Calculated properties

With r²SCANh, we obtain for cubic SrF2 an electronic permittivity of 2.12. In experiments on SrF2 (Fm-3m), the electronic permittivity is 2.07 (fluorite).
Calculations on PbF2 [Fm-3m] with revTPSS yield an isotropic shear modulus of 24.0 GPa, an isotropic Young's modulus of 64.8 GPa, an isotropic Poisson's ratio of 0.350, an elastic constant C11 of 108 GPa, an elastic constant C12 of 54.3 GPa and an elastic constant C13 of 54.3 GPa. Experiment gives PbF2 (Fm-3m) a shear modulus of 22.43 GPa (fluorite, single crystal, 298 K, Hill average of single-crystal constants, resonance), a Young's modulus of 60.6 GPa (β), a Poisson's ratio of 0.333 (fluorite, single crystal, 300 K, Hill average of single-crystal constants, ultrasonic pulse), a C11 of 88.8 GPa (cubic, single crystal, 300 K) and a C12 of 47.2 GPa (fluorite, single crystal).
With BEEF-vdW, we obtain for C15 TaV2 [Fd-3m] a spin moment of Ta of 0.00 μB and a spin moment of V of 0.00 μB.
With G0W0@HSE06, we obtain for CsCdAuS2 [Cmme] (based on the r²SCAN-rVV10 crystal structure) a calculated band gap of 3.81 eV. As measured, CsCdAuS2 (phase not stated) has a band gap of 3.0 eV.